DFT results

Crystal, Space group, System, Theory, Remark, Result, experiment
FeSi-type RuGe, -, "Cd replacing Ru (CdRu), 1 out of 16", TASK, -, computed gap between filled and empty levels 0.000 eV, -
KPF6, R-3, "(11-20) surface, 14.6 Å film", PET-MAD-S 1.6 (machine-learned potential), -, surface energy 0.13 J/m2, -
CuI2O6, P21/m, "neutral Cu interstitial, 36-atom cell", r²SCAN+D3(BJ), -, net spin moment of the cell 3 μB; largest spin moment on one atom 0.571 μB, -
MoIr5Al4, P4/mmm, "neutral Ir vacancy (VIr) (site 3 of 3), supercell size: 40 atoms, reference: pure elements", r²SCAN+SOC, doubtful: it includes the strain energy of another functional's geometry, formation energy 1.56 eV, -
Ti2PtAl3, Cmmm, "(010)-oriented surface, d_slab = 12.0 Å", rMS-RPBEl, doubtful: it includes the strain energy of another functional's geometry, surface energy 1.88 J/m2, -
Sr8In2P, P-1, "neutral Sr vacancy (VSr) (7-fold site), 33 atoms/cell", SOGGA, -, density of states within about 0.4 eV of the Fermi level 0.930 states/eV per atom, -
baddeleyite-type TiO2, P21/c, -, DFT-LDA, doubtful: it includes the strain energy of another functional's geometry, formation energy -3.41 eV/atom, TiO2 (phase not stated): formation enthalpy = -944.7 kJ/mol (298 K)
SnSTe, Imma, "(110) surface, 11.1 Å film", r2SCAN meta-GGA, doubtful: this method may have relaxed the cell to another structure than the given one, surface energy 0.22 J/m2, -
InGa3Al2As6, C2, "Tl replacing Ga (TlGa) (site 1 of 2), 1 out of 12", r2SCAN meta-GGA, -, substitution energy 1.15 eV, -
Rb2TeO2F4, I4/m, "(101)-oriented surface, d_slab = 20.4 Å", SevenNet-l3i5 (machine-learned potential), -, surface energy 0.11 J/m2, -
Ca2Pd6As3, P31m, "neutral Ca-on-Pd antisite (CaPd) (10-fold site), 33 atoms/cell", r2SCAN meta-GGA, -, mean outward shift of the defect site's first shell of neighbours 0.124 Å; largest shift of a host atom 0.387 Å, -
Cr2Se2ClI, Pmm2, "S replacing I (SI), 1 out of 4", rVV10, -, net spin moment of the cell 23 μB; largest spin moment on one atom 2.901 μB, -
Zr2Al3, P4/m, "(110) surface, 4.7 Å film", r²SCAN+D3(BJ), doubtful: it includes the strain energy of another functional's geometry, surface energy 2.33 J/m2, -
Ta3WCu4Al4, Cm, "neutral Ta vacancy (VTa) (next to 5 Al, 7 Cu, 3 Ta and 1 W), supercell size: 36 atoms, reference: pure elements", HSE06 hybrid DFT, doubtful: it includes the strain energy of another functional's geometry, formation energy 3.85 eV, -
ZrNbBi, Fmmm, -, DFT (PBEsol), -, bulk modulus 117 GPa, -
Sr2RuPt3Ge4, P-4m2, -, HSE12, -, density of states within about 0.4 eV of the Fermi level 0.300 states/eV per atom, -
Sc8As3Te3Se, R-3m, "neutral Te vacancy, 30-atom cell", r2SCAN meta-GGA, -, mean outward shift of the defect site's first shell of neighbours -0.080 Å; largest shift of a host atom 0.096 Å, -
BaSrCdPBi, Cmc2_1, "(100)-oriented surface, d_slab = 4.6 Å", HSE06 hybrid DFT, -, computed band gap 0.73 eV, -
NiBi3, Pnma, "(010)-oriented surface, d_slab = 8.2 Å", DFT-LDA, -, density of states within about 0.2 eV of the Fermi level 0.445 states/eV per atom, -
NbPt6Sn, P4/mmm, "neutral interstitial H atom (H_i), supercell size: 32 atoms, reference: pure elements", MS-B86bl, doubtful: it includes the strain energy of another functional's geometry, formation energy 1.15 eV, -
4Ha-TaSe2, -, "Sr replacing Ta (SrTa) (site 3 of 3), 1 out of 16", r²SCAN+D3(BJ)-ATM+SOC, -, density of states within about 0.4 eV of the Fermi level 0.559 states/eV per atom, -
Au4In2Sb, R-3m, "(11-20)-oriented surface, d_slab = 5.4 Å", HSE06 hybrid DFT, -, work function 4.48 eV, -
Ca2Al2O5, Ima2, "P replacing O (PO) (site 3 of 3), 1 out of 20", GW (G₀W₀@r²SCAN), -, computed widest gap near the Fermi level 2.524 eV; computed gap between filled and empty levels 2.520 eV, -
AgHg3SbO6, R-3c, -, r2SCAN meta-GGA, -, elastic constant C44 21.57 GPa; Poisson's ratio (Hill average) 0.305; longitudinal speed of sound in a polycrystal 3.146 km/s; transverse speed of sound in a polycrystal 1.666 km/s; elastic Debye temperature 222.8 K, -